Simulation summary

hcp Xe (P63/mmc) was studied in r2SCAN + SOC, where its valence-band spin splitting Δv equals 0.00 meV, its valence-band linear Rashba/Dresselhaus spin-splitting coefficient equals 0.00 eV Å, its conduction band spin-splitting energy equals 0.00 meV and its conduction band spin splitting parameter αc equals 0.00 eV Å. (O2)Sb(Cl2)F6 (P-1) was studied in hybrid DFT (HSE06), where its theoretical band gap equals 2.09 eV. AlPt₆Pd₅ (Cmmm, orthorhombic) was studied in DFT (r2SCAN), where its electric field gradient Vzz at Al equals 0.35 ×10²¹ V/m², its EFG asymmetry (Al) equals 0.94, its modulus of the aluminum nuclear quadrupole coupling e²Qq/h equals 1.25 MHz and its highest ν_NQR(Al) equals 0.334 MHz. TiCs₂I₄Cl₂ (C2/m, monoclinic) was studied in r2SCAN + SOC, where its valence-band spin splitting Δv equals 0.00 meV, its valence-band linear Rashba/Dresselhaus spin-splitting coefficient equals 0.00 eV Å, its conduction band spin-splitting energy equals 0.00 meV and its conduction band spin splitting parameter αc equals 0.00 eV Å. VRh6Pt (P4/mmm) was studied in DFT (r2SCAN), where its 3d orbital population per V atom (occupied states) equals 3.7, its EF-referenced center of mass of the occupied V 3d partial DOS equals -2.29 eV, its 4d orbital population per Rh atom (occupied states) equals 8.2, its EF-referenced center of mass of the occupied Rh 4d partial DOS equals -3.05 eV, its 5d orbital population per Pt atom (occupied states) equals 8.8 and its EF-referenced center of mass of the occupied Pt 5d partial DOS equals -3.84 eV. Within DFT (r2SCAN), Ni3PtAl4 (P4/mmm) is found to have a R(450 nm) of 50 %, a R(550 nm) of 37 %, a R(633 nm) of 36 % and a R(650 nm) of 39 %. Within DFT (r2SCAN), Pd6Au5S (Immm) is found to have an electric field gradient Vzz at S of 0.97 ×10²¹ V/m², an EFG asymmetry (S) of 0.56, a modulus of the sulfur nuclear quadrupole coupling e²Qq/h of 1.63 MHz and a highest ν_NQR(S) of 0.858 MHz. Within DFT (r2SCAN), In₂Fe₃S₂ (R3̄m, rhombohedral) is found to have a Bader partial charge averaged over Fe sites of 0.35 e, a Bader partial charge averaged over In sites of 0.39 e and a Bader partial charge averaged over S sites of -0.92 e. Nb₄CsCl₁₁ (Pmma, orthorhombic) was studied in DFT (r2SCAN), where its conduction-band effective mass along b equals 2.5 m0, its electron effective mass along the c axis equals 3.5 m0 and its me*[100] equals 12 m0. Within r2SCAN+rVV10, BiSnGa₂ (P2₁/m, monoclinic) is found to have a 400–700 nm absorption cross section per volume of a sphere in water in the small-particle limit of 7.9 μm²/μm³ and a 700–1350 nm absorption cross section per volume of a sphere in water in the small-particle limit of 1.1 μm²/μm³. Ga₂ZnCu₄Y (R3̄m, rhombohedral) was studied in DFT (r2SCAN), where its 4d orbital population per Y atom (occupied states) equals 2.2, its EF-referenced center of mass of the occupied Y 4d partial DOS equals -2.05 eV, its 3d orbital population per Cu atom (occupied states) equals 9.7, its EF-referenced center of mass of the occupied Cu 3d partial DOS equals -3.40 eV, its 3d orbital population per Zn atom (occupied states) equals 10 and its EF-referenced center of mass of the occupied Zn 3d partial DOS equals -7.81 eV. Y5RhAu2 (Pbam) was studied in DFT (r2SCAN), where its real part of the relative permittivity at 633 nm equals -3.4 and its ε2 at 633 nm equals 15. Ga₄Au₄Sr (P4₂/nmc, tetragonal) was studied in DFT (r2SCAN), where its ħω_p equals 4.93 eV, its rms electron group velocity at EF equals 7.28 ×10⁵ m/s, its ρ0λ product equals 15.6 ×10⁻¹⁶ Ω m², its minimum plasma energy ħω_p equals 4.08 eV, its ωp,max equals 5.30 eV and its best-axis ρλ equals 13.5 ×10⁻¹⁶ Ω m². AuGeSi (Amm2, orthorhombic) was studied in DFT (r2SCAN), where its average volume of gold atoms by Bader partitioning equals 27.8 Å³, its average volume of germanium atoms by Bader partitioning equals 20.7 Å³ and its average volume of silicon atoms by Bader partitioning equals 15.9 Å³. Within r2SCAN+U, RuCoO₄ (I4₁md, tetragonal) is found to have a V/N of 9.6 Å3/atom. CrSr₂O₄ (P2₁/m, monoclinic) was studied in r2SCAN+U shifted to the HSE06 gap, where its index of refraction at 589 nm almost perpendicular to the ab-plane equals 1.88, its index of refraction for b-polarized light (589 nm) equals 1.90 and its refractive index for 589 nm light polarised at an angle of 3° to the a-axis equals 2.02.